Crystal	Space group	System	Method	Remark	Result
Ni3Mg2As	R-3m	Mn dopant on a Ni site, 1 in 12	r2SCAN+rVV10	-	density of states N(E) averaged over approximately E_F ± 0.4 eV 0.463 states/eV per atom; electron spin polarization in an energy window around E_F 0.82 %; net spin magnetisation per cell 3.059 Bohr magnetons; largest local magnetic moment (spin contribution) 3.334 Bohr magnetons
ScOI	-	Br dopant on an I site (2-fold site) in a sheet, 25% Br	r²SCAN	-	calculated largest gap near E_F 2.305 eV; calculated HOMO-LUMO gap 2.305 eV
GaRhFeRu	F-43m	(110) slab, 8.4 Å film	GGA-PBEsol	-	magnetic moment per atom 0.92 μB/atom
Nb4AlGeC2	P-6m2	(11-20) surface, 7.9 Å film	r2SCAN+D3(BJ)-ATM	-	surface energy per unit area 2.73 J/m2
GeSb2Te4	R3m	Cu dopant on a Ge site, 1 in 4	HSE06	-	calculated largest gap near E_F 0.535 eV; calculated HOMO-LUMO gap 0.000 eV
Ca2Ag5Zn2	P4/mmm	Ga substituting for Zn, 1 in 8	GGA-PBEsol	-	substitutional energy -0.28 eV
B2 AlNi	-	Ru dopant on a Ni site, 1 in 16	optB88-vdW	doubtful: it includes the strain energy of another functional's geometry	substitutional energy -0.04 eV
Ti5Zr3N8	F222	B dopant on a N site (site 2 of 5), 1 in 16	TM	doubtful: it includes the strain energy of another functional's geometry	substitutional energy 2.45 eV
CuTeSeCl	P21/c	-	rVV10	-	volume per atom 26.0 Å³/atom
Al2Ta3ZrC2	P3m1	(11-20) slab, 6.2 Å film	r2SCAN+SOC	-	work function 3.52 eV
TiVMo6	P4/mmm	Sn substituting for V, 1 in 4	LDA	-	density of states N(E) averaged over approximately E_F ± 0.4 eV 0.739 states/eV per atom
InB4PSb4	I-4	neutral Sb vacancy, 30-atom cell	HSE06	-	calculated largest gap near E_F 0.612 eV; calculated HOMO-LUMO gap 0.000 eV
CoAu8	I4/mmm	-	r²SCAN	not the ground state	calculated band gap 0.00 eV
CSi7	C2/m	-	SCAN	-	density of states N(E) averaged over approximately E_F ± 0.4 eV 0.395 states/eV per atom
RhTa8	I4/mmm	-	PBEsol+DMFT	-	calculated band gap 0.00 eV
V3Mn2O8	C2/m	-	GGA-PBEsol	doubtful: the average over energy may be far from the value at the Fermi level itself, and can even change the other way	density of states N(E) averaged over approximately E_F ± 0.4 eV 0.532 states/eV per atom
SnV2	I4/mmm	(110) slab, 4.6 Å film	LDA	-	work function 4.70 eV
W8Nb	I4/mmm	-	HSE12	-	density of states N(E) averaged over approximately E_F ± 0.2 eV 0.289 states/eV per atom
hcp Ag	-	substitutional Zr impurity, 1 in 36	GGA-PBEsol	doubtful	substitutional energy 0.10 eV
HgZn5Se6	P1	neutral Hg-on-Zn antisite (site 1 of 5), 24-atom cell, from the pure elements	r2SCAN+D3(BJ)-ATM	-	ΔE_f 1.29 eV
Pd3Hf5	P4/mmm	(110) slab, 6.9 Å film	GGA-PBEsol	-	surface energy per unit area 1.95 J/m2
ε-InSe	P-6m2	Cr dopant on an In site (site 1 of 2), 25% Cr	rVV10	doubtful: the moment doesn't fit the electron count, so bands are partly filled on this k-mesh	net spin magnetisation per cell 3.172 Bohr magnetons; largest local magnetic moment (spin contribution) 3.055 Bohr magnetons
Y6C2PS3	C2/m	-	HSE12	-	calculated band gap 0.00 eV
LiSn3BiTe5	R3m	-	PET-OMAD-S (machine-learned potential)	without LO-TO splitting	highest Γ-point phonon frequency 233 1/cm